Simulation summary

CaIn2Se4 (space group I-42m) / DFT-PBEsol / electron effective mass: 0.17 electron masses